rSCAN predicts that SiSn [P63mc] (remark: doubtful: it includes the strain energy of another functional's geometry) has a relative total energy (Pmma phase taken as zero) of -6.30 meV/atom. revPBE gives Mg2ZnO3 [Immm] (-1% biaxial strain in the (010) plane) a mean atomic volume of 10 Å3/atom.